Simulation summary

According to HSE06, Lu2 O12 W3 (C2/c) has a calculated bandgap of 5.12 eV. At the r2SCAN level, a neutral Se vacancy in a sheet of Hf2SnSe6 (36-atom cell, from the pure elements) shows a formation energy E<sub>f</sub> of 1.42 eV. At the r2SCAN level, a neutral Li interstitial in Sr2Au2PAs (P-6m2) (24-atom cell, from the pure elements) shows a formation energy E<sub>f</sub> of 1.49 eV. According to r2SCAN+SOC, Ge replacing Al in Al1 Cu2 Pt1 (I-4m2) (1/8 substitution) has a DOS near E<sub>F</sub> (about ±0.4 eV) of 0.338 states/eV per atom. At the HSE06 level, the (0 1 0) facet of Cd4 Mg1 Se2 Te3 (Cm) (film thickness 6.7 Å) shows a surface energy γ of 0.30 J m⁻². At the N12 level, Pb replacing Ge in Co1 Ge1 O6 Tl2 (R3) (1/4 substitution) (remark: doubtful: it includes the strain energy of another functional's geometry) shows a substitutional energy of 2.86 eV. According to HISS, In1 S3 Sb1 (C2/m) has a calculated minimum vertical band gap of 2.247 eV and a harmonic mean of the directional hole effective masses of 0.783 m_e. At the SevenNet-l3i5 (machine-learned potential) level, a neutral Te monovacancy in O1 Se1 Te1 (P2<sub>1</sub>/m) (pure-element reservoirs, 24-atom supercell) (remark: doubtful: it includes the strain energy of another functional's geometry) shows a formation energy E<sub>f</sub> of 1.00 eV.